Simulation summary

* PtSiZr in Pnma, shear strain of +1.5% between the [100] and [001] directions: GGA-PBE strain energy per atom 1.180 meV/atom, tangential stress 1.553 GPa
* MgZnAl4O8 in F-43m, -0.75% biaxial strain in the (111) plane: CHGNet 0.3.0 (machine-learned potential) strain energy per atom 1.183 meV/atom, average in-plane normal stress (+ tensile, − compressive) -2.550 GPa
* CrVO4-type O4PV, biaxially strained by -0.75% in the (001) plane: PET-OMat-S (machine-learned potential) strain energy per atom 0.957 meV/atom, average in-plane normal stress (+ tensile, − compressive) -1.800 GPa
* Pd6ScTa in P4/mmm, +1.5% [110] uniaxial strain: GGA-PBEsol strain energy per atom 2.668 meV/atom, uniaxial stress (tension positive) 3.605 GPa
* In4PAs2Sb in Pm, -0.75% biaxial strain in the (001) plane: MACE-MPA-0 (machine-learned potential) strain energy per atom 1.041 meV/atom, average in-plane normal stress (+ tensile, − compressive) -0.736 GPa
* ordered In0.5Ga0.25Al0.25Sb in Pmm2, biaxially strained by +2% in the (001) plane: SevenNet-l3i5 (machine-learned potential) strain energy per atom 4.134 meV/atom, average in-plane normal stress (+ tensile, − compressive) 0.994 GPa
* InO3Sc in P63/mmc, biaxially strained by -1% in the (0001) plane: MACE-MPA-0 (machine-learned potential) strain energy per atom 2.658 meV/atom, average in-plane normal stress (+ tensile, − compressive) -3.300 GPa
* beta-quartz silicon dioxide, +4.5% [1-100] uniaxial strain: non-SCC DFTB (tight binding) strain energy per atom 10.36 meV/atom, uniaxial stress (tension positive) 5.899 GPa
* antimony tritelluride (Sb2Te3), freestanding sheet, biaxial strain ε∥ = -1%: PET-MAD-S 1.6 (machine-learned potential) strain energy per atom 1.303 meV/atom, average in-plane stress (tensile positive) -0.673 N/m
* LuCuSn in P63mc, -0.8% biaxial strain in the (10-10) plane: PET-OMAD-S (machine-learned potential) strain energy per atom 1.194 meV/atom, average in-plane normal stress (+ tensile, − compressive) -1.199 GPa
* o-hafnium dioxide in Pca21, -0.5% [100] uniaxial strain: MACE-MPA-0 (machine-learned potential) strain energy per atom 0.274 meV/atom, uniaxial stress (tension positive) -1.579 GPa
* CGe2O2 in I-4m2, biaxially strained by -1% in the (001) plane: PBE+D3 strain energy per atom 2.207 meV/atom, average in-plane normal stress (+ tensile, − compressive) -2.814 GPa
* tetragonal strontium tin oxide in I4/mcm, biaxially strained by +3% in the (100) plane: SevenNet-l3i5 (machine-learned potential) strain energy per atom 19.17 meV/atom, average in-plane normal stress (+ tensile, − compressive) 7.092 GPa
* BaCu2S2 in I4/mmm, -1% [100] uniaxial strain: PET-MAD-S 1.6 (machine-learned potential) strain energy per atom 0.751 meV/atom, uniaxial stress (tension positive) -1.282 GPa
* ordered HfSn0.5Si0.5O4 in Cmm2, ε_biax = +1.5% in the (010) plane, all other strains zero: MACE-MPA-0 (machine-learned potential) strain energy per atom 8.183 meV/atom, average in-plane normal stress (+ tensile, − compressive) 7.495 GPa
* ordered GaTe0.5Se0.25S0.25 in P3m1, ε_biax = +2.4% in the (0001) plane, all other strains zero: PBE+D3(BJ) strain energy per atom 9.238 meV/atom, average in-plane normal stress (+ tensile, − compressive) 2.223 GPa
* Lu2Ni12P7 in P-6, +1.5% biaxial strain in the (0001) plane: PET-OMAD-S (machine-learned potential) strain energy per atom 4.301 meV/atom, average in-plane normal stress (+ tensile, − compressive) 3.946 GPa
* Ba2PCl in R-3m, +1.5% biaxial strain in the (10-10) plane: AM05 strain energy per atom 2.578 meV/atom, average in-plane normal stress (+ tensile, − compressive) 0.762 GPa
* MgPd3 in Cmmm, [001] axis strained by -3.6%, remaining dimensions unchanged: MACE-MPA-0 (machine-learned potential) strain energy per atom 12.61 meV/atom, uniaxial stress (tension positive) -7.593 GPa
* C4Mo2TaV in R3m, biaxially strained by -4.5% in the (10-10) plane: PET-OMAD-S (machine-learned potential) strain energy per atom 70.83 meV/atom, average in-plane normal stress (+ tensile, − compressive) -26.21 GPa
* HfZrTiSe6, sheet, +2.4% biaxial strain in its plane: GGA-PBEsol strain energy per atom 10.97 meV/atom, average in-plane stress (tensile positive) 1.862 N/m
* CdS3Zn2 in P3m1, [11-20] axis strained by +3%, remaining dimensions unchanged: GGA-PBE strain energy per atom 4.888 meV/atom, uniaxial stress (tension positive) 2.708 GPa
* ordered Zn0.5Cd0.5Te in R3m, biaxially strained by +0.75% in the (0001) plane: bond-order (force field) strain energy per atom 1.031 meV/atom, average in-plane normal stress (+ tensile, − compressive) 0.675 GPa
* wurtzite CdSe in P63mc, +1.6% biaxial strain in the (0001) plane, other dimensions held: GGA-PBEsol strain energy per atom 4.408 meV/atom, average in-plane normal stress (+ tensile, − compressive) 1.758 GPa
* GeSi9 in R3m, -0.75% biaxial strain in the (0001) plane: GGA-PBE strain energy per atom 1.494 meV/atom, average in-plane normal stress (+ tensile, − compressive) -1.560 GPa
* AuHgPb8 in C222, -3% biaxial strain in the (010) plane: MACE-MPA-0 (machine-learned potential) strain energy per atom 2.701 meV/atom, average in-plane normal stress (+ tensile, − compressive) -0.519 GPa
* Al2LaO6Y in P4/mmm, biaxially strained by -1.5% in the (001) plane: MACE-MPA-0 (machine-learned potential) strain energy per atom 6.004 meV/atom, average in-plane normal stress (+ tensile, − compressive) -6.085 GPa
* cobalt aluminum oxide (CoAl2O4) in Fd-3m, biaxially strained by +3.6% in the (001) plane: PET-OMat-S (machine-learned potential) strain energy per atom 17.46 meV/atom, average in-plane normal stress (+ tensile, − compressive) 7.868 GPa
* LaLuO3 in P3m1, +1.2% biaxial strain in the (0001) plane: MACE-MPA-0 (machine-learned potential) strain energy per atom 3.079 meV/atom, average in-plane normal stress (+ tensile, − compressive) 2.748 GPa
* InBN2 in P-4m2, +1.5% uniaxial strain along [110], other dimensions held: LDA strain energy per atom 2.209 meV/atom, uniaxial stress (tension positive) 4.780 GPa
* SiGe in Pmma, +1% biaxial strain in the (001) plane, other dimensions held: PET-OMat-S (machine-learned potential) strain energy per atom 2.323 meV/atom, average in-plane normal stress (+ tensile, − compressive) 1.667 GPa
* Cd3SeTe2 in I-4m2, ε_biax = +1.6% in the (001) plane, all other strains zero: MACE-MPA-0 (machine-learned potential) strain energy per atom 3.915 meV/atom, average in-plane normal stress (+ tensile, − compressive) 1.101 GPa